compound  space group  case  method  remark  result
amorphous Si3N4 with 4.3 NH2 and 4.3 NH per nm²  -  MoO2Cl2 adsorbed on a full inhibitor layer of trichloro(propyl)silane (bound by Si(nPr)Cl3 + H* → SiC3H7Cl2* + HCl; 2.6 per nm²), less one molecule per cell,, 1.16 nm² cell  r2SCAN+rVV10  one patch of a glass that a learned potential made; the slab has a lower form  shortest O–H distance between the molecule and the surface (O in the molecule, H in the surface) 2.23 angstrom; vertical distance of the precursor's Mo above the undisturbed layer's highest heavy atom 0.1 angstrom; net Bader charge on the adsorbed molecule -0.03 e
*SiF<sub>4</sub> → *SiF<sub>3</sub> + *F on TaSi<sub>2</sub>(10-12) (Si-terminated)  -  -  RPBE//rev-vdW-DF2  not checked against measurements  ΔE of reaction with adsorbates at infinite separation -0.08 eV
substitutional W at the Ti site 2.8 Å below the Si/Ti-terminated C54-TiSi<sub>2</sub>(131) surface  -  axes a < b < c  rev-vdW-DF2  this method missed its lab check on pure metals  ΔE<sub>sub</sub> (W from W(s), Ti to Ti(s)) 0.69 eV; segregation energy relative to the equivalent site 4.6 Å below the surface (negative if this site is favored) 0.06 eV
amorphous InGaO_x with In/Ga = 1/2 (atomic ratio)  -  -  DFT (r2SCAN)  a learned potential made the glass  mean In–O bond length 2.176 angstrom; mean Ga–O bond length 1.907 angstrom; average coordination number around In atoms 5.50; average coordination number around Ga atoms 4.51; average coordination number around O atoms 3.23
gas-phase reaction RuO4 + Si(OOH)(OSiH3)3 → RuO3(OOSi(OSiH3)3)(OH)  -  second reactant: a molecular model of a hydroperoxide; surface modeled: silica  ωB97M-V//ωB97X-D3(BJ)  not checked against measurements; a species has a lower, rearranged form  reaction enthalpy ΔH<sub>r</sub> (298 K) 74.1 kJ/mol; free enthalpy of reaction Δ<sub>r</sub>G at 100 °C and 1 bar 145.1 kJ/mol; free enthalpy of reaction Δ<sub>r</sub>G at 200 °C and 1 bar 164.7 kJ/mol; free enthalpy of reaction Δ<sub>r</sub>G at 300 °C and 1 bar 184.2 kJ/mol; free enthalpy of reaction Δ<sub>r</sub>G at 400 °C and 1 bar 203.5 kJ/mol
strontium disilicide (SrSi<sub>2</sub>)  P4<sub>3</sub>32, cubic  r2SCAN structure  r2SCAN + spin-orbit coupling  its Fermi surface is small, so slight doping could change this greatly; it has a gap, or nearly one, in some functional, so may be no metal  specific Sharvin conductance, (001) plane 0.0263 ×10¹⁵ S/m²; specific Sharvin conductance, (110) plane 0.0273 ×10¹⁵ S/m²; specific Sharvin conductance, (111) plane 0.0277 ×10¹⁵ S/m²
OH-terminated amorphous SiO<sub>2</sub> (4.1 OH nm⁻²)  -  reaction [C4H9O3P]H* + MoO2Cl2 → [C4H9O3P]MoO2Cl* + HCl at a full inhibitor layer of butylphosphonic acid (bound by BuPO3H2 + OH* → PC4H10O3* + H2O; 3.4 per nm²), less one molecule per cell,, 1.45 nm² cell  ωB97M-V//r2SCAN+rVV10  not checked against measurements; a chelated product may be lower; one patch of a glass that a learned potential made; the slab has a lower form  reaction energy from the separated reactants to the adsorbed products -0.74 eV; ΔE, separated reactants → separated products -0.29 eV
the reaction CH3C(CH2)(CH3)N* → CH3C(CH3)N* + CH2* on Mo(111)  -  -  r2SCAN+rVV10//rev-vdW-DF2  the same calculation in rev-vdW-DF2 missed its lab check  activation barrier relative to the adsorbed reactant 0.75 eV
Si<sub>2</sub>H<sub>6</sub>* + I* → SiH<sub>3</sub>SiH<sub>2</sub>* + HI* on the Si-terminated TiSi(210) surface (b < c < a)  -  -  r2SCAN+rVV10//rev-vdW-DF2  the same calculation in rev-vdW-DF2 missed its lab check; an adsorbate has partly split; the barrier may be far too high, as the path may not begin at the reactant's lowest pose; only an estimate, as no saddle converged  activation energy relative to the separately adsorbed reactants 2.19 eV
H on O's site in a stack of monoclinic HfO2(001) between Ti3AlC(001) electrodes  -  1.6 Å from the electrode's outer plane at interface 1, at a site bonded to 2 Hf + 1 Ti, 7.5×10¹³ per cm²  DFT (r2SCAN)  one site in one model; only its sign was checked against measurements  ΔΦ<sub>B</sub>,n (> 0 when the effective work function increases) 0.12 eV
the reaction Ru(dmpd)2(g) + 28 H2O(g) → Ru(s) + 14 CO2(g) + 39 H2(g)  -  dmpd: 2,4-dimethylpentadienyl  RPBE//rev-vdW-DF2  this method missed its lab check, putting depositions too far uphill  electronic reaction energy ΔE<sub>r</sub> 12.03 eV; thermodynamic driving force as ΔG of reaction at 200 °C, each gas at 1 bar -7.34 eV; thermodynamic driving force as ΔG of reaction at 300 °C, each gas at 1 bar -9.93 eV; thermodynamic driving force as ΔG of reaction at 400 °C, each gas at 1 bar -12.63 eV
the reaction HCO* → CO* + H* on N/Ti-terminated TiN(100)  -  -  RPBE//rev-vdW-DF2  -  activation barrier relative to the adsorbed reactant 0.34 eV